* CuPt-ordered In2PAs [R3m], ε_biax = -2% in the (0001) plane: DFT-PBEsol lattice strain perpendicular to the (0001) planes 1.249 %
* In3AlN4 [Pm], under uniaxial strain of -1% in the [100] direction: mBJ mh* (harmonic average over directions) 0.495 m_e
* WMo3Te8 [Pmm2], +1% biaxial strain in the (010) plane: rev-vdW-DF2 lattice parameter along the a axis 3.581 Å, unit-cell parameter b 14.09 Å, c-axis length 6.203 Å, density 7.921 g/cm3, average nearest-neighbor distance 2.741 Å, minimum distance from Te to its nearest neighbors 2.740 Å
* tungsten disulfide, nanosheet: optB88-vdW minimum optical phonon frequency ω_min at the Γ point (imaginary modes negative) 285.0 cm-1
* VSnS2Se2 [P3m1], +1.6% biaxial strain in the (0001) plane: PBE+D3(BJ) lattice parameter along the a axis 3.611 Å, c-axis length 11.31 Å, density 5.090 g/cm3, average nearest-neighbor distance 2.534 Å, minimum distance from Se to its nearest neighbors 2.570 Å, distance from selenium to the furthest atom in its first coordination sphere 2.663 Å
* In3GaTe2Se2 [Cm]: PET-MAD-S 1.6+D3(BJ) (machine-learned potential) cell volume per atom 32 A^3/atom
* TaWReP3 [Cm]: DFT-PBEsol calculated Eg 0.0 eV
* LiNi3Cu3Ge [Amm2]: DFT-PBEsol near-Fermi-level density of states (DOS, window half-width ≈ 0.2 eV) 0.476 states/eV per atom